{"formula": "bromine-terminated silicon (100) in the 2×1 reconstruction (one Br at each end of every dimer)", "case": "one impact of a neutral 50 eV Ar atom, incident at 75° from the normal, on a line that passes 1.18 Å from Br 2.1 Å above the top and 0.66 Å from Br 2.1 Å above the top, slab at 0 K, depths below the host's highest atom, negative above it", "xc": "r2SCAN molecular dynamics", "remark": "one trajectory, not a mean", "projectile nearest-neighbour distance after 25.9 fs [Å]": 3.19, "projectile nearest-neighbour distance after 30.1 fs [Å]": 3.05, "projectile nearest-neighbour distance after 63.8 fs [Å]": 2.48, "projectile nearest-neighbour distance after 79.4 fs [Å]": 1.85, "projectile nearest-neighbour distance after 94.7 fs [Å]": 2.93, "projectile nearest-neighbour distance after 129.8 fs [Å]": 3.13}